DFT results

We ran PET-OMAD-S (machine-learned potential) on Ga3As2Sb [I-4m2] and found that its bulk modulus is 57 GPa.
When CuZnSi2O6 [R3] is calculated with SevenNet-l3i5 (machine-learned potential), the bulk modulus is 177 GPa.
When ordered Mg0.5Zn0.5Se [R3m] is calculated with PET-OMAD-S (machine-learned potential), the bulk modulus is 53 GPa.
When clausthalite (PbSe) is calculated with DFT (r2SCAN), the bulk modulus is 52 GPa. As measured, it has a bulk modulus of 48.5 GPa.
We ran DFT (LDA) on TiSiO4 [Cmmm] and found that its bulk modulus is 277 GPa.
When AlN [Fm-3m] is calculated with AM05, the bulk modulus is 263 GPa. As measured, it has a bulk modulus of 221 GPa (rock-salt, high-pressure phase, zero-pressure value, energy-dispersive XRD).
When Sn2P [I4_1/amd] is calculated with MACE-MPA-0 (machine-learned potential), the bulk modulus is 51 GPa.
When ordered SrTe0.75Se0.25 [Pm-3m] is calculated with DFT-PBEsol, the bulk modulus is 37 GPa.
When LiZn3SbO6 [R-3c] is calculated with MACE-MPA-0 (machine-learned potential), the bulk modulus is 130 GPa.
We ran SevenNet-0 (machine-learned potential) on PbTi2ZrS6 [P4/mmm] (remark: doubtful: it relaxed to a cell whose proportions differ from the given one's by over 8%) and found that its bulk modulus is 85 GPa.
When PbSiCSn [P3m1] is calculated with PET-MAD-S 1.6 (machine-learned potential), the bulk modulus is 60 GPa.
We ran DFT (r2SCAN) on ordered Sc0.75Ga0.25N [Pmmm] and found that its bulk modulus is 215 GPa.
We ran SevenNet-0 (machine-learned potential) on FeMo7 [Im-3m] and found that its bulk modulus is 247 GPa.
We ran PBE+D3(BJ) on cubic perovskite AgMgF3 [Pm-3m] (on the lattice of NaMgF3) and found that its bulk modulus is 95 GPa.
When ScBiMn2O6 [R3] is calculated with SevenNet-l3i5 (machine-learned potential), the bulk modulus is 117 GPa.
We ran DFT-PBEsol on ordered Hf0.5Zr0.5N [P4/mmm] and found that its bulk modulus is 281 GPa.